Q: What does HSE06 hybrid DFT give for VNbTi<sub>2</sub>Si<sub>4</sub> [Pmmm, orthorhombic] (-4.5% biaxial strain in the (010) plane)?
A: The theoretical E<sub>gap</sub> is 0.0 eV.

Task: estimate the r2SCAN meta-GGA result for Al<sub>5</sub>Cu<sub>3</sub>Ru [I-4m2, tetragonal] (-1.2% uniaxial strain along [100]).
Answer: unit-cell parameter c 17.70 angstrom, mass density 5.122 g/cc, mean nearest-neighbor separation 2.421 angstrom, minimum first-shell distance around Al 2.397 angstrom, maximum distance from Al to its first-shell neighbors 3.058 angstrom and avg. transverse strain ε<sub>T</sub> 0.407 %

Task: estimate the DFT (PBEsol) result for AlNaS<sub>2</sub> [R-3m, rhombohedral].
Answer: lowest ω<sub>opt</sub>(Γ) (< 0 if imaginary) -102.5 cm⁻¹

Task: estimate the DFT (PBEsol) result for HgCdSTe [R3m] (+2% biaxial strain in the (0001) plane) (remark: without LO-TO splitting).
Answer: top zone-centre optical mode 255 cm⁻¹

Task: estimate the TM result for fluorite-type gold dialuminide (+2% uniaxial strain along [110]).
Answer: density of electronic states g(E) within roughly 0.2 eV on either side of the Fermi level 0.303 states/eV per atom, Fermi-surface average of v<sub>F</sub> 10.71 10⁵ m/s, strain energy 1.923 meV atom⁻¹ and longitudinal stress in uniaxial tension (+) or compression (−) 2.051 GPa

Q: What does r²SCAN+D3(BJ) give for RbCdCl2Br [P4/mmm] (+2% uniaxial strain along [001], other dimensions held)?
A: The electron band mass is 0.25 m_0.

Task: estimate the DFT (PBEsol) result for SrAg2Pt [Cmcm] (remark: without LO-TO splitting).
Answer: top zone-centre optical mode 158 cm⁻¹

Task: estimate the HSE06 hybrid DFT result for Sn<sub>4</sub>Mn<sub>4</sub>YLa<sub>2</sub> [Immm, orthorhombic] (at 4 GPa) (remark: not the ground state).
Answer: theoretical E<sub>gap</sub> 0.0 eV

Task: estimate the r2SCAN meta-GGA result for Ba<sub>2</sub>Ca<sub>2</sub>AsBiS [I4mm, tetragonal].
Answer: theoretical E<sub>gap</sub> 0.8 eV

Task: estimate the SCAN result for HfLaPO<sub>6</sub> [P312, trigonal] (on the lattice of LaHfSbO6).
Answer: electron band mass 0.58 m_0

Task: estimate the DFT-LDA result for Fe<sub>2</sub>MnSi [Fm-3m, cubic] (-1% biaxial strain in the (001) plane).
Answer: magnetic moment per atom 0.7 Bohr magnetons per atom
When unstrained Fe2MnSi (L21, Fm-3m) is measured, the saturation moment per atom is 0.44 μB (spontaneous magnetisation at 4.2 or 5 K).

Q: What does PET-OMat-S+D3(BJ) (machine-learned potential) give for ordered Rb<sub>1.5</sub>KLi<sub>0.5</sub>As [R-3m, rhombohedral]?
A: The V/N is 33 Å³/atom.

Q: What does DFT-LDA give for BiSnCaBaO<sub>6</sub> [F-43m, cubic] (at 6 GPa)?
A: The density of electronic states g(E) within roughly 0.2 eV on either side of the Fermi level is 0.101 states/eV per atom.

Task: estimate the HSE06+D3(BJ) result for C<sub>12</sub>H<sub>14</sub>Ru [P2<sub>1</sub>2<sub>1</sub>2<sub>1</sub>, orthorhombic] (at 3 GPa).
Answer: lowest ω<sub>opt</sub>(Γ) (< 0 if imaginary) 46.08 cm⁻¹

Task: estimate the DFT (PBEsol) result for FeMoB<sub>2</sub> [Pnma, orthorhombic].
Answer: density of electronic states g(E) within roughly 0.4 eV on either side of the Fermi level 0.539 states/eV per atom

Q: What does MACE-MPA-0 (machine-learned potential) give for La3Rh2NiSn3 [P-62m] (remark: without LO-TO splitting)?
A: The top zone-centre optical mode is 174 cm⁻¹.

Q: What does r2SCAN meta-GGA give for PbAlCo [Pnma, orthorhombic]?
A: The V/N is 17 Å³/atom.

Q: What does PBEsol+D3(BJ) give for Ga<sub>2</sub>B<sub>2</sub>As<sub>3</sub>Sb [P3m1, trigonal] (+2% biaxial strain in the (10-10) plane)?
A: The density of electronic states g(E) within roughly 0.2 eV on either side of the Fermi level is 0.201 states/eV per atom.

Task: estimate the DFT (PBEsol) result for KTlCdSnTe4 [I222] (remark: doubtful).
Answer: electron band mass 0.25 m_0

Task: estimate the r2SCAN meta-GGA result for PbK<sub>2</sub>Ge<sub>2</sub>Te<sub>4</sub> [C2/m, monoclinic].
Answer: theoretical lowest direct bandgap 1.110 eV

Task: estimate the r2SCAN meta-GGA result for Sc<sub>2</sub>PSbO<sub>8</sub> [Cmmm, orthorhombic].
Answer: V/N 11 Å³/atom

Q: What does DFT (PBEsol) give for PdGeF<sub>6</sub> [R-3m, rhombohedral]?
A: The formation enthalpy is -1.5 eV/atom.

Task: estimate the HSE06+D3 result for alpha-elemental nitrogen [Pa-3, cubic] (at 8 GPa).
Answer: lattice parameter a 4.735 angstrom, mass density 1.753 g/cc, mean nearest-neighbor separation 1.099 angstrom, minimum first-shell distance around N 1.099 angstrom, maximum distance from N to its first-shell neighbors 1.099 angstrom and volume change -37.77 %
Experimentally, N (simple cubic, Pa-3) at ambient pressure has a = 5.67 Å (21 K). Experimentally, N2 (solid, Pa-3) at ambient pressure has a density of 1.026 g/cm³ (solid, low temperature).

Q: What does MS-PBEl give for AuRh<sub>7</sub> [Fm-3m, cubic]?
A: The density of electronic states g(E) within roughly 0.2 eV on either side of the Fermi level is 1.448 states/eV per atom.